Computed values

Q: What does HSE06 hybrid DFT give for Zn_Sn in rutile SnO2 (charge +2, spin 2, about C2v symmetry, nucleus: O with 2 Sn at 2.16 Å and 1 Zn at 2.33 Å, with the most spin, mean of 2 alike) (remark: a lower, rearranged state exists)?
A: The isotropic hyperfine interaction with the oxygen-17 nucleus is -12.2 MHz, the electron–nuclear dipolar coupling constant T for ¹⁷O (A∥ = A_iso + 2T) is -33.8 MHz, the ¹⁷O CQ is -14.3 MHz, the EFG asymmetry parameter η is 0.35, the local spin population from Voronoi analysis is 0.936 electrons and the net s-electron spin within the atom's projector augmented-wave sphere is 0.013 electrons.

Q: What does r2SCAN meta-GGA give for a Ga atom (bonded to 5 O; to 6 O without the defect; 1.90 Å from the defect) at an O vacancy (charge 0; the missing O was bonded to 2 In and 1 Ga; nearest metals In at 1.7 Å, Ga at 1.9 Å, In at 2.4 Å, In at 3.4 Å and In at 3.4 Å) in amorphous indium-gallium oxide (2:1 In:Ga) (remark: not checked against measurements; a learned potential made the glass; it may ionize in a larger cell; with the core hole its sign may differ)?
A: The Ga 1s BE shift (initial state only) vs. mean Ga BE of the defect-free film is -0.15 eV and the Ga 1s binding energy shift in the initial-state approximation, relative to the same atom without the defect is 0.55 eV.